Computed values

ordered In$_{0.6}$Al$_{0.4}$P$_{0.2}$As$_{0.8}$ in No. 8, (010) slab, 4.2 Å thick film
functional: PBE
average nearest-neighbor distance: 2.458 Å
slab thickness between the outermost nuclei: 2.808 Å
separation of the closest pair of atoms: 2.348 Å

GeSb$_{2}$Te$_{4}$ in No. 160
functional: r2SCAN
calculated bandgap energy: 0.27 eV

InGaAlAs$_{3}$ in No. 44
functional: PBEsol
remark: doubtful: the gap is so narrow that the bands may be inverted
hole effective mass m$_{h}$* harmonically averaged over directions: 0.051 m0

ScGa3O6 in R3
functional: PW91
remark: doubtful: it includes the strain energy of another functional's geometry
formation energy per atom: -2.18 eV atom⁻¹

Hf3NbN4 in Pm-3m, Se substituting for N (next to 4 Hf and 2 Nb), 25% Se
functional: r2SCAN
electronic density of states near the Fermi level (within about 0.4 eV): 0.426 states/eV per atom

Al$_{5}$GaNP$_{2}$As$_{3}$ in No. 8, neutral Ga interstitial, 36 atoms per supercell, pure elements as reference
functional: LDA
formation enthalpy: 1.06 eV

TiGeO$_{4}$ in No. 65
functional: PBE+U
calculated largest energy gap near the Fermi level: 1.461 eV
calculated electronic gap between occupied and empty levels: 1.461 eV

ordered Si$_{0.5}$Ge$_{0.125}$Sn$_{0.375}$ in No. 3, As replacing Sn (next to 2 Si and 2 Sn), 8.33% As substitution
functional: PBE
remark: doubtful
electronic density of states near the Fermi level (within about 0.4 eV): 0.140 states/eV per atom

ordered GaTe$_{0.5}$Se$_{0.5}$ in No. 187, Sb replacing Te, on 1 of 8 sublattice sites
functional: PBE+D3(BJ)
substitution energy E$_{sub}$: 1.18 eV

KMgBi in No. 129, (100) slab, 9.7 Å thick film
functional: PET-OMat-S (machine-learned potential)
surface energy σ: 0.35 J m⁻²

wurtzite CdTe in P63mc, (10-10) surface, 16.1 Å film
functional: PBE
surface energy σ: 0.18 J m⁻²

Li4AlTaO6 in Amm2
functional: PBEsol
hole effective mass m$_{h}$* harmonically averaged over directions: 1.971 m0
G$_{VRH}$: 46.07 GPa
Hill Young's modulus E$_{H}$: 117.5 GPa

Ge3Si in P63mc, under -1.6% of biaxial strain in the (0001) plane
functional: r2SCAN
calculated largest energy gap near the Fermi level: 0.407 eV
calculated electronic gap between occupied and empty levels: 0.407 eV

NbWSe$_{3}$Te in No. 156, I replacing Se (site 2 of 3), on 1 of 12 sublattice sites
functional: optB88-vdW
remark: doubtful: the average over energy may be far from the value at the Fermi level itself, and can even change the other way
electronic density of states near the Fermi level (within about 0.4 eV): 0.347 states/eV per atom

Hf$_{2}$ZrS$_{6}$ in No. 12, nanosheet, 1L
functional: PBE+D3(BJ)
formation energy per atom: -1.59 eV atom⁻¹

SrH$_{2}$ in No. 225
functional: r2SCAN+D4
maximum phonon frequency at Γ (simulation cell): 1048 cm⁻¹